Compound; Case; Theory; Remark; Result
standard-density a-SiO₂ network prepared by the bond-switch technique; one CH4 molecule, at one cell's bottleneck, in a ring of 8 Si and 8 O atoms, centred 2.13 Å from the nearest atom of the undisturbed glass, closest contact H to O 2.18 Å, at the transition state; r2SCAN+rVV10; the glass is a bond-switching model; "atoms-in-molecules (AIM) net molecular charge 0.00 e; largest bond distance within the molecule 1.087 angstrom; max. atomic displ. (host atoms) 0.57 angstrom; strain energy E_strain of the host glass 0.71 eV"
N on O's site in amorphous InGaZnO4; at an O site originally bonded to Ga at 1.89 Å, Ga at 1.89 Å, In at 2.20 Å; DD-PBE0; "a learned potential made the glass; not checked against measurements, and a related check on crystals missed; one site in one model"; "transition level ε(+1/-1) measured down from the CBM 1.07 eV; transition level ε(+1/-1) measured from the VBM 2.28 eV"
bare copper(111); reaction Zr(NMe2)4 → Zr(NMe2)3* + NMe2* (Zr(NMe2)4 = tetrakis(dimethylamido)zirconium), 0.88 nm² cell, gas at 10 Pa; transition-state theory on rev-vdW-DF2//r2SCAN+rVV10; "this method missed its lab check on sticking probabilities; crowded by its periodic images; the product can fall back, so it assumes a further step that takes 1 s"; "log10 of the net rate per site in s⁻¹ at 150 °C, ignoring competing reactions -3.3; log10 of the net rate per site in s⁻¹ at 250 °C, ignoring competing reactions -6.0; log10 of the net rate per site in s⁻¹ at 350 °C, ignoring competing reactions -7.8; log10 of the net rate per site in s⁻¹ at 450 °C, ignoring competing reactions -9.1"
wurtzite aluminum nitride; O_N–Va_Al center, in its lowest form at each charge; HSE06; "the spin is unsure; not checked against measurements"; "relaxation volume of the defect with charge 0 2.3 Å3; slope of the defect formation energy versus biaxial strain in the (001) plane (tensile positive) for charge state 0 -65 meV/%; strain sensitivity of the defect formation energy under [100] uniaxial tensile stress, signed minimum over orientations (q = 0) -37 meV/%; strain derivative of the defect formation energy for uniaxial stress along [100] (tensile strain positive), charge state 0, maximum over defect orientations 5 meV/%"